[DFT (PBEsol)] CaYNi2 [P4/mmm]: single-crystal elastic constant C13 = 38.61 GPa, single-crystal elastic constant C33 = 117.5 GPa, single-crystal elastic constant C44 = 27.65 GPa, ν (Hill average) = 0.285, longitudinal sound velocity vl (polycrystalline) = 4.443 km s⁻¹, polycrystalline shear wave velocity = 2.436 km s⁻¹
[DFT (PBEsol)] SrPbTeO6 [P312]: single-crystal elastic constant C13 = 48.41 GPa, single-crystal elastic constant C33 = 88.51 GPa, single-crystal elastic constant C44 = 36.38 GPa, ν (Hill average) = 0.304, longitudinal sound velocity vl (polycrystalline) = 4.672 km s⁻¹, polycrystalline shear wave velocity = 2.479 km s⁻¹
[DFT (PBEsol)] tetragonal MoMn4 [I4/m, No. 87]: single-crystal elastic constant C13 = 234.2 GPa, single-crystal elastic constant C33 = 300.9 GPa, single-crystal elastic constant C44 = 129.9 GPa, max. atomic spin moment ms = 1.113 μB, ν (Hill average) = 0.348, longitudinal sound velocity vl (polycrystalline) = 6.482 km s⁻¹
[DFT (PBEsol)] tetragonal MgGaAl [I4mm, No. 107]: single-crystal elastic constant C13 = 45.12 GPa, single-crystal elastic constant C33 = 101.7 GPa, single-crystal elastic constant C44 = 20.10 GPa, ħω_p (directional average) = 9.718 eV, intraband plasma energy for polarisation parallel to the basal plane = 10.28 eV, bare c-axis plasma frequency ωp,c = 8.493 eV
[DFT (PBEsol)] rhombohedral MgCd6SeTe6 [R3m, No. 160]: single-crystal elastic constant C13 = 28.05 GPa, single-crystal elastic constant C33 = 67.27 GPa, single-crystal elastic constant C44 = 12.20 GPa, ν (Hill average) = 0.347, longitudinal sound velocity vl (polycrystalline) = 3.298 km s⁻¹, polycrystalline shear wave velocity = 1.596 km s⁻¹
[DFT (PBEsol)] tetragonal Zr5Cr [P4/mmm, No. 123]: single-crystal elastic constant C13 = 83.84 GPa, single-crystal elastic constant C33 = 128.5 GPa, single-crystal elastic constant C44 = 37.23 GPa, max. atomic spin moment ms = 1.139 μB, ν (Hill average) = 0.361, longitudinal sound velocity vl (polycrystalline) = 4.592 km s⁻¹
[rVV10] rhombohedral Li2SnI6 [R-3, No. 148]: single-crystal elastic constant C13 = 9.57 GPa, single-crystal elastic constant C33 = 26.96 GPa, single-crystal elastic constant C44 = 5.92 GPa, ν (Hill average) = 0.293
[DFT (PBEsol)] Mg2CdZnTe4 [P3m1]: single-crystal elastic constant C13 = 27.20 GPa, single-crystal elastic constant C33 = 70.24 GPa, single-crystal elastic constant C44 = 10.92 GPa, ν (Hill average) = 0.349, longitudinal sound velocity vl (polycrystalline) = 3.486 km s⁻¹, polycrystalline shear wave velocity = 1.680 km s⁻¹
[DFT-LDA] rhombohedral Cs2SeN2 [R-3m, No. 166]: single-crystal elastic constant C13 = 7.46 GPa, single-crystal elastic constant C33 = 55.26 GPa, single-crystal elastic constant C44 = 10.14 GPa, ν (Hill average) = 0.281, longitudinal sound velocity vl (polycrystalline) = 2.755 km s⁻¹, polycrystalline shear wave velocity = 1.521 km s⁻¹
[HISS] KSbS2 [P-3m1]: single-crystal elastic constant C13 = 22.97 GPa, single-crystal elastic constant C33 = 81.68 GPa, single-crystal elastic constant C44 = 20.92 GPa, ν (Hill average) = 0.265, longitudinal sound velocity vl (polycrystalline) = 4.667 km s⁻¹, polycrystalline shear wave velocity = 2.639 km s⁻¹
[hybrid DFT (HSE06)] rhombohedral BaAg2Al [R-3m, No. 166]: single-crystal elastic constant C13 = 17.23 GPa, single-crystal elastic constant C33 = 63.12 GPa, single-crystal elastic constant C44 = 9.96 GPa, ν (Hill average) = 0.304, longitudinal sound velocity vl (polycrystalline) = 3.364 km s⁻¹, polycrystalline shear wave velocity = 1.786 km s⁻¹
[DFT (r2SCAN)] tetragonal Ti2WCu [P4/mmm, No. 123]: single-crystal elastic constant C13 = 112.7 GPa, single-crystal elastic constant C33 = 217.5 GPa, single-crystal elastic constant C44 = 60.83 GPa, ν (Hill average) = 0.343, longitudinal sound velocity vl (polycrystalline) = 5.007 km s⁻¹, polycrystalline shear wave velocity = 2.449 km s⁻¹
[HISS] tetragonal Pt2AuIn [P4/mmm, No. 123]: single-crystal elastic constant C13 = 167.0 GPa, single-crystal elastic constant C33 = 270.8 GPa, single-crystal elastic constant C44 = 92.26 GPa, ν (Hill average) = 0.335, longitudinal sound velocity vl (polycrystalline) = 4.075 km s⁻¹, polycrystalline shear wave velocity = 2.028 km s⁻¹
[hybrid DFT (HSE06)] FrScO2 [P63/mmc]: single-crystal elastic constant C13 = 30.09 GPa, single-crystal elastic constant C33 = 190.2 GPa, single-crystal elastic constant C44 = 25.41 GPa, ν (Hill average) = 0.284, longitudinal sound velocity vl (polycrystalline) = 4.742 km s⁻¹, polycrystalline shear wave velocity = 2.605 km s⁻¹
[DFT (PBEsol)] rhombohedral BaPdAu2 [R-3m, No. 166]: single-crystal elastic constant C13 = 20.80 GPa, single-crystal elastic constant C33 = 92.70 GPa, single-crystal elastic constant C44 = 10.84 GPa, ħω_p (directional average) = 5.194 eV, intraband plasma energy for polarisation parallel to the basal plane = 6.031 eV, bare c-axis plasma frequency ωp,c = 2.862 eV
[DFT (PBEsol)] trigonal MgGeSe2 [P-3m1, No. 164]: single-crystal elastic constant C13 = 40.41 GPa, single-crystal elastic constant C33 = 121.5 GPa, single-crystal elastic constant C44 = 43.61 GPa, ν (Hill average) = 0.260, longitudinal sound velocity vl (polycrystalline) = 4.803 km s⁻¹, polycrystalline shear wave velocity = 2.734 km s⁻¹
[DFT (PBEsol)] Sc2InAlN4 [P3m1]: single-crystal elastic constant C13 = 122.2 GPa, single-crystal elastic constant C33 = 152.4 GPa, single-crystal elastic constant C44 = 58.64 GPa, ν (Hill average) = 0.349, longitudinal sound velocity vl (polycrystalline) = 6.951 km s⁻¹, polycrystalline shear wave velocity = 3.351 km s⁻¹
[DFT (PBEsol)] Sc2Se3 [R-3]: single-crystal elastic constant C13 = 31.58 GPa, single-crystal elastic constant C33 = 90.98 GPa, single-crystal elastic constant C44 = 32.98 GPa, ν (Hill average) = 0.240, longitudinal sound velocity vl (polycrystalline) = 4.561 km s⁻¹, polycrystalline shear wave velocity = 2.669 km s⁻¹
[DFT (PBEsol)] rhombohedral NaLi2BiI6 [R3, No. 146]: single-crystal elastic constant C13 = 12.14 GPa, single-crystal elastic constant C33 = 26.92 GPa, single-crystal elastic constant C44 = 7.79 GPa, ν (Hill average) = 0.310, longitudinal sound velocity vl (polycrystalline) = 2.376 km s⁻¹, polycrystalline shear wave velocity = 1.246 km s⁻¹
[DFT (PBEsol)] rhombohedral ordered Sc0.5In0.5N [R-3m, No. 166]: single-crystal elastic constant C13 = 102.0 GPa, single-crystal elastic constant C33 = 359.7 GPa, single-crystal elastic constant C44 = 85.13 GPa, ν (Hill average) = 0.264, longitudinal sound velocity vl (polycrystalline) = 7.213 km s⁻¹, polycrystalline shear wave velocity = 4.085 km s⁻¹
[DFT (PBEsol)] hexagonal CaCdPH [P6_3mc, No. 186]: single-crystal elastic constant C13 = 33.18 GPa, single-crystal elastic constant C33 = 78.04 GPa, single-crystal elastic constant C44 = 41.03 GPa, ν (Hill average) = 0.227, longitudinal sound velocity vl (polycrystalline) = 5.054 km s⁻¹, polycrystalline shear wave velocity = 3.004 km s⁻¹
[HSE06+D3(BJ)] rhombohedral ZrSn3S8 [R-3m, No. 166]: single-crystal elastic constant C13 = 14.75 GPa, single-crystal elastic constant C33 = 42.19 GPa, single-crystal elastic constant C44 = 11.67 GPa, ν (Hill average) = 0.252
[HISS] tetragonal LaScS2 [P4/mmm, No. 123]: single-crystal elastic constant C13 = 30.38 GPa, single-crystal elastic constant C33 = 223.8 GPa, single-crystal elastic constant C44 = 21.91 GPa, ν (Hill average) = 0.310, longitudinal sound velocity vl (polycrystalline) = 5.632 km s⁻¹, polycrystalline shear wave velocity = 2.955 km s⁻¹
[HSE06+D3(BJ)] trigonal Hf3Zr2S6Se4 [P3m1, No. 156]: single-crystal elastic constant C13 = 11.65 GPa, single-crystal elastic constant C33 = 56.74 GPa, single-crystal elastic constant C44 = 16.74 GPa, ν (Hill average) = 0.209